DFT results

| formula | space group | case | functional | near-Fermi-level density of states (DOS, window half-width ≈ 0.4 eV) [states/eV per atom] |
|---|---|---|---|---|
| A15 Nb3Ga | Pm-3n | Si dopant on a Ga site (SiGa), 1 in 8 | PBE | 1.239 |